First-principles data

We ran Boltzmann equation in r²SCAN+U on rhombohedral CdNi2TeO6 [R3] (remark: without scattering by spins) and found that its κ_lat anisotropy ratio (max/min) at 300 K from BTE calculations using r2SCAN with a Hubbard U correction is 1.09, its κ_lat along the lowest-conductivity axis (T = 300 K, BTE, r²SCAN+U) is 6.07 W m-1 K-1 and its κl,avg at T = 300 K from r²SCAN+U is 6.45 W m-1 K-1. We ran r²SCAN+rVV10, with independent particles on Ti4NiBi2 [I4/mcm] (gap: HSE06, wavelength: 365, period: 100, width: 30, height: 150) and found that its film refractive index at 365 nm is 2.94 and its optical constant k of the film at 365 nm is 2.60. When orthorhombic SrSn2O3 [Pnma] is calculated with HSE06+D3, the calculated Eg is 2.13 eV. When zincblende zinc sulfide is calculated with r²SCAN+rVV10, harmonic, the single-axis r.m.s. atomic displacement √⟨u²⟩ of Zn at T = 298 K (r2SCAN meta-GGA) is 0.102 angstrom. When the (110) orthorhombic Pd4InGe surface [Pnma] is calculated with DFT (r2SCAN), the γ_surf is 1.26 J m-2. When monoclinic BaCuZnF7 [P21/c] is calculated with r²SCAN+U, the D_calc is 5.16 g cm⁻³ and the ΔE vs. competing phases is -18 meV atom⁻¹. When GaV3O9 [C2/c] is calculated with r²SCAN+U, the high-frequency dielectric constant ε∞ is 3.81, the lowest optical phonon frequency is 39 cm-1, the highest Γ-point phonon frequency including LO–TO splitting is 1055 cm-1, the greatest of the three principal refractive indices is 1.98 and the max. principal BEC of V is 5.10 e. When γ-Nb4N3 [I4/mmm] is calculated with DFT (r2SCAN), the ⟨ε2^inter⟩ (λ = 800–2500 nm) is 31.8, the volume-normalized absorption cross-section of a small spherical particle in water, averaged over λ = 700–1350 nm is 3.8 μm² per μm³ and the volume-normalized absorption cross-section of a small spherical particle in water, averaged over λ = 400–700 nm is 13.7 μm² per μm³.